barium lanthanum indate (I4mm, tetragonal)
functional: DFT-PBE
directional harmonic mean hole mass ⟨1/mh*⟩⁻¹: 0.953 m₀

HfTi₂SiO₈ (Pm, monoclinic), under uniaxial strain of +3% in the [010] direction
functional: DFT-PBEsol
directional harmonic mean hole mass ⟨1/mh*⟩⁻¹: 1.720 m₀
ΔE vs. the undeformed cell: 9.932 meV per atom
uniaxial stress σ (positive in tension): 10.26 GPa

Sn₂S₃Se (Pm, monoclinic), (100) biaxial strain, ε = +3%
functional: PBE+D3
directional harmonic mean hole mass ⟨1/mh*⟩⁻¹: 0.507 m₀

Ag₂VNbO₆ (Fm3̄m, cubic), same cell size and shape as Na₂VNbO₆
functional: DFT (LDA)
directional harmonic mean hole mass ⟨1/mh*⟩⁻¹: 1.522 m₀

Ag2ZnSiSe4 (I-4)
functional: DFT-PBE
remark: doubtful
directional harmonic mean hole mass ⟨1/mh*⟩⁻¹: 0.284 m₀

Sc₂InGaO₆ (P3̄m1, trigonal)
functional: rSCAN
directional harmonic mean hole mass ⟨1/mh*⟩⁻¹: 0.776 m₀

Ga₂AlPSb₂ (Imm2, orthorhombic)
functional: rSCAN
directional harmonic mean hole mass ⟨1/mh*⟩⁻¹: 0.112 m₀

Tl₂CdSnTe₄ (I4̄2m, tetragonal)
functional: DFT (LDA)
directional harmonic mean hole mass ⟨1/mh*⟩⁻¹: 0.435 m₀

AlB₃N₄ (R3m, rhombohedral), under an applied pressure of 1.5 GPa
functional: LAK
directional harmonic mean hole mass ⟨1/mh*⟩⁻¹: 0.852 m₀

Zn₄TeSSe₂ (P3m1, trigonal)
functional: DFT-r2SCAN
directional harmonic mean hole mass ⟨1/mh*⟩⁻¹: 0.324 m₀

Ga₄SeS₃ (P6̄m2, hexagonal)
functional: rev-vdW-DF2
directional harmonic mean hole mass ⟨1/mh*⟩⁻¹: 0.314 m₀

ZnPb3O4 (P4mm), +0.5% uniaxial strain along [100]
functional: r2SCAN+rVV10
directional harmonic mean hole mass ⟨1/mh*⟩⁻¹: 1.530 m₀
ΔE vs. the undeformed cell: 0.031 meV per atom
uniaxial stress σ (positive in tension): 0.080 GPa

In₃PAs₂ (Imm2, orthorhombic)
functional: DFT-r2SCAN
directional harmonic mean hole mass ⟨1/mh*⟩⁻¹: 0.070 m₀
Hill-averaged shear modulus GH: 30.64 GPa
VRH Young's modulus: 78.75 GPa
ν_VRH: 0.285
empirically estimated Vickers hardness: 4.627 GPa

Sr2ZrHfO6 (Amm2), at 2 GPa
functional: DFT-PBEsol
remark: doubtful
directional harmonic mean hole mass ⟨1/mh*⟩⁻¹: 1.310 m₀

CuAlI₃Br (Cm, monoclinic), under an applied pressure of 0.5 GPa
functional: DFT (LDA)
directional harmonic mean hole mass ⟨1/mh*⟩⁻¹: 0.767 m₀

Al₄AsSb₃ (R3m, rhombohedral), (0001) biaxial strain, ε = +3%
functional: DFT-r2SCAN
directional harmonic mean hole mass ⟨1/mh*⟩⁻¹: 0.203 m₀
ΔE vs. the undeformed cell: 19.17 meV per atom
average in-plane stress (tensile positive): 3.517 GPa